Calculated properties

Formula  Space group  Method  Remark  Result
BaAu2ZnIn  F222  r²SCAN  -  electronic density of states near the Fermi level (within about 0.4 eV) 0.502 states/eV per atom
BaSrRuCdO6  Cm  LAK  -  electronic density of states near the Fermi level (within about 0.4 eV) 0.359 states/eV per atom; spin polarization ratio near the Fermi energy 96.67 %; largest local spin magnetic moment μ_spin 1.573 μ_B
V10InGa  C2/m  TM  doubtful: the cell isn't fully relaxed  electronic density of states near the Fermi level (within about 0.4 eV) 0.997 states/eV per atom
MoPd2Ir  Cmcm  r²SCAN  -  electronic density of states near the Fermi level (within about 0.4 eV) 0.779 states/eV per atom; highest phonon frequency at q = 0 for the cell used in the calculation 230.3 cm^-1; energy relative to the composition-weighted average of MoIr3 and MoPd3 in their P63/mmc forms 46.24 meV per atom
NbAgNi4  F-43m  DFT-LDA  -  electronic density of states near the Fermi level (within about 0.4 eV) 0.714 states/eV per atom
Au3Ca6Pd2Sb  No. 71  AM05  -  electronic density of states near the Fermi level (within about 0.4 eV) 0.423 states/eV per atom
PtSb2Zr6  No. 189  DFT-LDA  -  electronic density of states near the Fermi level (within about 0.4 eV) 0.774 states/eV per atom
Ag3AuTa6  No. 38  GGA-PBEsol  -  electronic density of states near the Fermi level (within about 0.4 eV) 0.584 states/eV per atom; shear modulus (VRH average) 72.95 GPa; Hill Young's modulus EH 194.1 GPa; highest phonon frequency at q = 0 for the cell used in the calculation 185.1 cm^-1; energy relative to the composition-weighted average of Ta3Au2 and Ta3Ag2 in their I4/mmm forms -5.211 meV per atom; ν_VRH 0.330